Simulation summary

Task: estimate the r2SCAN+rVV10 result for Al₂MnTe₄ (I4̄2m) (300 K).
Answer: lattice thermal conductivity 6.4 W/(m K), isotopically pure lattice thermal conductivity 6.6 W/(m K), lattice thermal conductivity in 100 nm grains 3.8 W/(m K), lattice thermal diffusivity 5.2 mm²/s, isochoric heat capacity 1.24 MJ/(m³ K) and heat capacity weighted anharmonic linewidth percent of frequency 0.71

Q: What does r2SCAN+rVV10 give for VSbSe₃ (Pnma) (600 K)?
A: The lattice thermal conductivity is 1.3 W/(m K), the isotopically pure lattice thermal conductivity is 1.3 W/(m K), the lattice thermal conductivity in 100 nm grains is 1.1 W/(m K), the lattice thermal diffusivity is 0.77 mm²/s, the isochoric heat capacity is 1.72 MJ/(m³ K) and the heat capacity weighted anharmonic linewidth percent of frequency is 2.9.

Task: estimate the DFT (r2SCAN) result for CdGeO3 perovskite (Pnma) (at 600 K).
Answer: lattice thermal conductivity (a) 3.6 W/(m K), lattice thermal conductivity (b) 3.8 W/(m K) and lattice thermal conductivity (c) 3.7 W/(m K)

Task: estimate the r2SCAN+U result for NiCoFeF6 (P42nm) (at 300 K).
Answer: lattice thermal conductivity 8.9 W/(m K), isotopically pure lattice thermal conductivity 9.0 W/(m K), lattice thermal conductivity in 100 nm grains 6.7 W/(m K), lattice thermal diffusivity 2.9 mm²/s, isochoric heat capacity 3.03 MJ/(m³ K) and heat capacity weighted anharmonic linewidth percent of frequency 2.1